Computed values

## Y solute atom at the [0001]-tilt Σ7 (21-30) symmetric GB in hexagonal close-packed Ru, one impurity atom per 0.61 nm²
r²SCAN results
remark: this method missed its lab check
solute segregation energy to the lowest-energy site from a substitutional site in bulk Ru (negative if bound): -3.28 eV